Computed values

[hybrid DFT (HSE06)] MgTaN2 [I4_1/amd]: computed band-gap energy = 0.00 eV
[hybrid DFT (HSE06)] Li4Al2Ti5Nb4O25 [P1]: computed band-gap energy = 3.78 eV